First-principles data

Within PBEsol, the band of the C-H stretch of CH3 bonded to N (the 3rd highest in wavenumber of 3 such; one mode per cell) at the reacting site after the step SiMe3(NMe2) → SiMe3* + NMe2* on bare monoclinic HfO2(-111) (1.3 nm² cell) (remark: the product may have lower forms) is found to have a mean length of the stretching bonds of 1.134 Å.